Calculated properties

r²SCAN+rVV10 run on NaAsSe3 [P21] finished: volume = 26.9 Å³ per atom
DFT-r2SCAN run on Sr4AgZn [P4/mmm] finished: volume = 37.6 Å³ per atom